At the HSE06+D3(BJ) level, an O vacancy with added 2 H near the interface of amorphous HfO2 on monolayer WSe2 (2.0 Å into the amorphous HfO2 from interface 1) (remark: one site in one model; the passivant doesn't stay bonded at the defect; a nearby site is lower; a lower state of another sort isn't counted; an unsure charge correction; this method missed its lab check) shows a defect level (+4/+2) above the valence band edge of monolayer WSe2 of 0.69 eV.